HSE gives Tl2Ba3O5Br2 (I4/mmm) a calculated smallest valence-to-conduction band separation at the same k-point of 1.60 eV.

HSE predicts that TaAl3CuN5 (#160) has a calculated smallest valence-to-conduction band separation at the same k-point of 1.87 eV, a density ρ of 5.88 g cm⁻³ and a ΔE vs. competing phases of 66 meV/atom.

r²SCAN gives ULi2F7 (#160) a calculated smallest valence-to-conduction band separation at the same k-point of 1.56 eV.

HSE gives MgSiTe3 (#12) a calculated smallest valence-to-conduction band separation at the same k-point of 1.89 eV.

PBE0 predicts that CsLuF4 (Fd-3m) has a calculated smallest valence-to-conduction band separation at the same k-point of 6.77 eV, a density ρ of 6.08 g cm⁻³ and a ΔE vs. competing phases of 246 meV/atom.

HSE gives Li4SiO5 (#11) a calculated smallest valence-to-conduction band separation at the same k-point of 6.18 eV.

HSE predicts that Al3FeO6 (#6) has a calculated smallest valence-to-conduction band separation at the same k-point of 3.85 eV.

r2SCAN+rVV10 gives NaSbBr6 (#84) a calculated smallest valence-to-conduction band separation at the same k-point of 1.37 eV.

GGA-PBE gives PbSb2O6-type strontium metaantimonate (#162) a calculated smallest valence-to-conduction band separation at the same k-point of 3.11 eV.

HSE gives CaCuSb (P63/mmc) a calculated smallest valence-to-conduction band separation at the same k-point of 1.30 eV, a density ρ of 5.28 g cm⁻³ and a ΔE vs. competing phases of -122 meV/atom.

HSE predicts that MgBiO2I (#99) has a calculated smallest valence-to-conduction band separation at the same k-point of 3.33 eV.

HSE predicts that MgLiP (#129) has a calculated smallest valence-to-conduction band separation at the same k-point of 2.37 eV and a density ρ of 1.89 g cm⁻³.